DFT results

With r²SCAN+rVV10, we obtain for wurtzite Al0.75Sc0.25N with Ca on 4.17% of the cation sites and O on 4.17% of the anion sites (stress-free, one quasi-random Al34Sc12Ca2N46O2 cell) (remark: this method missed its lab check) a square of the thickness-mode electromechanical coupling factor kt of 16.1 %.

Calculations on zinc- and tin-codoped wurtzite GaN, with 16.7% and 16.7% of cation sites occupied, respectively (fully relaxed, single Ga₃₂Zn₈Sn₈N₄₈ SQS) with LDA (remark: not checked against measurements; the gap is narrow, which makes responses unsure) yield a square of the thickness-mode electromechanical coupling factor kt of 2.4 %.

With LDA, we obtain for hexagonal wurtzite AlN with 8.33% anion-site As doping (variable-cell relaxation to zero stress, Al₄₈N₄₄As₄ supercell) (remark: the same calculation in r2SCAN+rVV10 missed its lab check) a square of the thickness-mode electromechanical coupling factor kt of 6.0 %.

With r²SCAN, we obtain for B4 Al₀.₈₃Sc₀.₁₇N with 2.08% cation deficiency and 2.08% nitrogen deficiency in the form of charge-compensating vacancies (fully relaxed, single Al₃₉Sc₈N₄₇ SQS) (remark: the same calculation in r2SCAN+rVV10 missed its lab check) a square of the thickness-mode electromechanical coupling factor kt of 13.4 %.

Calculations on wurtzite-type Ga₀.₇₅Sc₀.₂₅N with aluminum substituted on 50% of the cation sites (fully relaxed, single Al₂₄Sc₁₂Ga₁₂N₄₈ SQS) with HSE06 (remark: not checked against measurements) yield a square of the thickness-mode electromechanical coupling factor kt of 12.5 %.

Calculations on wurtzite GaN with Er on 41.7% of the cation sites (stress-free, one quasi-random Ga28Er20N48 cell) with LDA (remark: not checked against measurements) yield a square of the thickness-mode electromechanical coupling factor kt of 13.9 %.

Calculations on magnesium- and zirconium-codoped wurtzite AlN, with 16.7% and 16.7% of cation sites occupied, respectively ((0001) growth plane, 0% biaxial strain, disorder represented by a single quasi-random Al₃₂Mg₈Zr₈N₄₈ supercell) with r²SCAN+rVV10 (remark: this method missed its lab check) yield a square of the thickness-mode electromechanical coupling factor kt of 17.5 %.

With r²SCAN+rVV10, we obtain for wurtzite-type ZnO with strontium substituted on 16.7% of the cation sites (fully relaxed, single Zn₄₀Sr₈O₄₈ SQS) (remark: not checked against measurements) a square of the thickness-mode electromechanical coupling factor kt of 11.1 %.

Calculations on lithium- and tantalum-codoped wurtzite AlN, with 12.5% and 12.5% of cation sites occupied, respectively (fully relaxed, single Al₃₆Li₆Ta₆N₄₈ SQS) with r²SCAN (remark: the same calculation in r2SCAN+rVV10 missed its lab check; the gap is narrow, which makes responses unsure) yield a square of the thickness-mode electromechanical coupling factor kt of 7.4 %.

Calculations on wurtzite-type Al₀.₆₇Sc₀.₃₃N with lanthanum substituted on 8.33% of the cation sites (fully relaxed, single Al₂₈Sc₁₆La₄N₄₈ SQS) with PBEsol (remark: the same calculation in r2SCAN+rVV10 missed its lab check) yield a square of the thickness-mode electromechanical coupling factor kt of 18.9 %.

With PBEsol, we obtain for magnesium- and silicon-codoped wurtzite GaN, with 25% and 25% of cation sites occupied, respectively (fully relaxed, single Ga₂₄Mg₁₂Si₁₂N₄₈ SQS) (remark: not checked against measurements) a square of the thickness-mode electromechanical coupling factor kt of 3.6 %.

With r²SCAN+rVV10, we obtain for strontium- and zirconium-codoped wurtzite AlN, with 12.5% and 12.5% of cation sites occupied, respectively (fully relaxed, single Al₃₆Sr₆Zr₆N₄₈ SQS) (remark: this method missed its lab check) a square of the thickness-mode electromechanical coupling factor kt of 6.4 %.

With r²SCAN+rVV10, we obtain for wurtzite-type GaN with lutetium substituted on 4.17% of the cation sites (fully relaxed, single Ga₄₆Lu₂N₄₈ SQS) (remark: not checked against measurements) a square of the thickness-mode electromechanical coupling factor kt of 2.1 %.

With r²SCAN, we obtain for hexagonal wurtzite Al₀.₇₅Sc₀.₂₅N with 2.08% anion-site P doping (fully relaxed, single Al₃₆Sc₁₂PN₄₇ SQS) (remark: the same calculation in r2SCAN+rVV10 missed its lab check) a square of the thickness-mode electromechanical coupling factor kt of 14.1 %.

With r²SCAN, we obtain for wurtzite-type Zn₀.₆₇Mg₀.₃₃O with strontium substituted on 4.17% of the cation sites (fully relaxed, single Zn₃₀Mg₁₆Sr₂O₄₈ SQS) (remark: not checked against measurements) a square of the thickness-mode electromechanical coupling factor kt of 13.3 %.

Calculations on wurtzite-type GaN with boron substituted on 8.33% of the cation sites ((0001) growth plane, +3% biaxial strain, disorder represented by a single quasi-random Ga₄₄B₄N₄₈ supercell) with LDA (remark: not checked against measurements) yield a square of the thickness-mode electromechanical coupling factor kt of 3.3 %.

With HSE06, we obtain for wurtzite BeO with Mg on 50% of the cation sites (stress-free, one quasi-random Be24Mg24O48 cell) (remark: not checked against measurements) a square of the thickness-mode electromechanical coupling factor kt of 22.6 %.

Calculations on wurtzite-type AlN with gadolinium substituted on 25% of the cation sites (fully relaxed, single Al₃₆Gd₁₂N₄₈ SQS) with LDA (remark: the same calculation in r2SCAN+rVV10 missed its lab check) yield a square of the thickness-mode electromechanical coupling factor kt of 10.7 %.

Calculations on zinc- and hafnium-codoped wurtzite AlN, with 4.17% and 4.17% of cation sites occupied, respectively (fully relaxed, single Al₄₄Zn₂Hf₂N₄₈ SQS) with r²SCAN (remark: the same calculation in r2SCAN+rVV10 missed its lab check) yield a square of the thickness-mode electromechanical coupling factor kt of 7.5 %.

With LDA, we obtain for wurtzite AlN with Sr on 12.5% of the cation sites and Ge on 12.5% of the cation sites (stress-free, one quasi-random Al36Sr6Ge6N48 cell) (remark: the same calculation in r2SCAN+rVV10 missed its lab check) a square of the thickness-mode electromechanical coupling factor kt of 5.3 %.

With LDA, we obtain for zinc- and germanium-codoped wurtzite AlN, with 12.5% and 12.5% of cation sites occupied, respectively (fully relaxed, single Al₃₆Zn₆Ge₆N₄₈ SQS) (remark: the same calculation in r2SCAN+rVV10 missed its lab check) a square of the thickness-mode electromechanical coupling factor kt of 5.1 %.

With r²SCAN, we obtain for wurtzite Al0.83Sc0.17N with Gd on 12.5% of the cation sites (stress-free, one quasi-random Al34Sc8Gd6N48 cell) (remark: the same calculation in r2SCAN+rVV10 missed its lab check) a square of the thickness-mode electromechanical coupling factor kt of 13.7 %.

With r²SCAN, we obtain for zinc- and tantalum-codoped wurtzite AlN, with 33.3% and 16.7% of cation sites occupied, respectively (fully relaxed, single Al₂₄Zn₁₆Ta₈N₄₈ SQS) (remark: the same calculation in r2SCAN+rVV10 missed its lab check; linear only in small strains) a square of the thickness-mode electromechanical coupling factor kt of 18.0 %.

With r²SCAN+rVV10, we obtain for wurtzite-type ZnO with calcium substituted on 8.33% of the cation sites (fully relaxed, single Zn₄₄Ca₄O₄₈ SQS) (remark: not checked against measurements) a square of the thickness-mode electromechanical coupling factor kt of 12.5 %.